According to r2SCAN+rVV10, tetragonal (P42/nmc) ZrO2 co-doped with 6.25 at.% Ge and 6.25 at.% Sn (cation basis) (fully relaxed Zr28Ge2Sn2O64 supercell, one special quasi-random structure) (remark: this method missed its lab check) has an energy relative to the polar Pca21 phase of -23.1 meV per formula unit.

According to DFT-LDA, antipolar orthorhombic (Pbca) HfO2 co-doped with 6.25 cat.% Sr and 12.5 cat.% Ta (fully relaxed Hf26Ta4Sr2O64 supercell, one special quasi-random structure) (remark: not checked against measurements) has an energy relative to the polar Pca21 phase of -16.3 meV per formula unit.